Calculated properties

With LDA, we obtain for ordered SnS₀.₅Se₀.₅ (Amm2, orthorhombic) (-2% biaxial strain in the (001) plane) an energy relative to the unstrained cell of 8.450 meV/atom and a mean in-plane stress, positive in tension of -2.858 GPa.
Calculations on TaV₂C₂Si (P3m1, trigonal) with PET-OMat-S (machine-learned potential) (remark: without LO-TO splitting) yield a top optical phonon of 667 cm-1.